Simulation summary

Formula; Space group; Case; Functional; Remark; Result
In3GaPSb3; P1; neutral In self-interstitial, simulation box of 32 atoms; r2SCAN; -; maximum host-atom displacement 0.357 Å
PtPd5; P-6m2; (11-20) surface, 4.1 Å film; PET-OMAD-S (machine-learned potential); -; surface energy per unit area 1.9 J m⁻²
LaPdCuSn2(100) surface; P2_1/m; 9.1 Å thick film; r2SCAN+SOC; -; average DOS within approximately ±0.2 eV of the Fermi level 0.604 states/eV per atom
BaYPt2P2; P-3m1; neutral P self-interstitial, 24-site supercell, all Δμ = 0 relative to the elemental phases; mBEEF; doubtful: it includes the strain energy of another functional's geometry; E_form 1.8 eV
HfZr4NbN6; P3m1; C substituting for N (site 5 of 6), substituted fraction x = 1/18; r2SCAN+D3(BJ); -; average DOS within approximately ±0.4 eV of the Fermi level 0.313 states/eV per atom
keithconnite (Pd20Te7); -; Cu substituting for Pd (site 3 of 4), substituted fraction x = 1/20; PBEsol; -; average DOS within approximately ±0.4 eV of the Fermi level 0.431 states/eV per atom
Co3Cu4; R3m; -; r2SCAN; -; formation energy 0.1 eV atom⁻¹
SrCuBiSe3(010) surface; P2_1/m; 4.1 Å thick film; optB88-vdW; -; VBM depth below vacuum 4.8 eV
V3W2Al; P4/mmm; -; r2SCAN+D3(BJ)-ATM+SOC; doubtful: the average over energy may be far from the value at the Fermi level itself, and can even change the other way; average DOS within approximately ±0.4 eV of the Fermi level 0.768 states/eV per atom
K3H2F; I4/mmm; neutral K vacancy (next to 4 F and 2 H), simulation box of 30 atoms; AM05; -; "computed maximum gap around the Fermi energy 4.055 eV; computed HOMO-LUMO gap 0.000 eV"
CoCu; P3m1; Ni substituting for Cu (site 4 of 4), Ni doping level: 6.25%; r2SCAN; -; "average DOS within approximately ±0.4 eV of the Fermi level 0.595 states/eV per atom; spin polarization near the Fermi level -47.63 %; total spin moment per cell 28.42 μ_B; maximum local spin moment 1.905 μ_B"
LaYGa2; P4/mmm; (110) surface, 15.3 Å film; PET-OMat-S (machine-learned potential); -; surface energy per unit area 0.9 J m⁻²
ScCuIn; P31m; -; r2SCAN+SOC; -; average DOS within approximately ±0.4 eV of the Fermi level 0.434 states/eV per atom
Pb4SSe3; P21/m; (100) surface, 8.6 Å film; HISS; -; VBM depth below vacuum 5.1 eV
Au2AgIn(100) surface; I-4m2; 6.1 Å thick film; HSEsol+SOC; -; computed electronic band gap 0.0 eV
Ba3CaFe2O9; P-3m1; neutral Fe vacancy, simulation box of 30 atoms; r2SCAN; -; "mean outward displacement of first-shell atoms from the defect site 0.101 Å; maximum host-atom displacement 0.239 Å"
HfCrCo; Amm2; Fe substituting for Co (next to 2 Co, 4 Cr and 6 Hf), substituted fraction x = 1/12; LDA; -; average DOS within approximately ±0.4 eV of the Fermi level 1.140 states/eV per atom
Pd3Se4; I4_1/amd; Te substituting for Se, substituted fraction x = 1/16; SevenNet-l3i5 (machine-learned potential); -; ΔE_sub 0.0 eV
PdRh2Se4; I41/amd; neutral Pd vacancy, 28-atom cell; r2SCAN; -; "mean outward displacement of first-shell atoms from the defect site -0.029 Å; maximum host-atom displacement 0.048 Å"
HfPtGe(10-10) surface; P-62m; 5.8 Å thick film; PBEsol; -; surface energy per unit area 2.3 J m⁻²
TiFe2Ga; Fm-3m; (110) surface, 8.1 Å film; PBEsol; doubtful; surface energy per unit area 2.5 J m⁻²
PdNi5; P-3m1; (10-10) surface, 6.6 Å film; vdW-DF2; doubtful: it includes the strain energy of another functional's geometry; surface energy per unit area 1.5 J m⁻²
SrCaGeO4; Cmcm; -; MACE-MPA-0 (machine-learned potential); -; formation energy -2.6 eV atom⁻¹
Mn3FeCoPd2Ni; C2/m; -; MACE-MPA-0 (machine-learned potential); -; bulk modulus 165 GPa
NiSi (nickel monosilicide); Pmmn; Co substituting for Si, Co doping level: 6.25%; HISS; doubtful: it relaxed to a cell whose proportions differ from the given one's by over 8%; "average DOS within approximately ±0.4 eV of the Fermi level 0.129 states/eV per atom; spin polarization near the Fermi level 0.73 %; total spin moment per cell 1.971 μ_B; maximum local spin moment 1.805 μ_B"
Mg4In3; P63/m; -; rev-vdW-DF2; -; average DOS within approximately ±0.4 eV of the Fermi level 0.407 states/eV per atom
SrAl4O7 (strontium dialuminate); C2/c; In substituting for Sr, substituted fraction x = 1/4; AM05; -; "total spin moment per cell 1 μ_B; maximum local spin moment 0.463 μ_B"
Al5Se8; F-43m; -; r2SCAN; -; formation energy -0.9 eV atom⁻¹
ordered Cr3Sn0.25Si0.75; Fm-3; -; r2SCAN; -; "crystallographic density Dx 7.267 g/cm³; lattice constant a 9.109 Å; average bond length from Si to its 12 closest atoms 2.516 Å; average bond length from Sn to its 12 closest atoms 2.641 Å"
Mg4Sn3GeN8; P1; -; PET-OMAD-S (machine-learned potential); -; formation energy -0.5 eV atom⁻¹
Sc3Pt2Ag3; P31m; neutral N interstitial, 24-atom cell, from the pure elements; PBEsol; -; E_form -0.3 eV
Ca2PtPd3Ga4; P-4m2; -; HSE06; -; average DOS within approximately ±0.4 eV of the Fermi level 0.385 states/eV per atom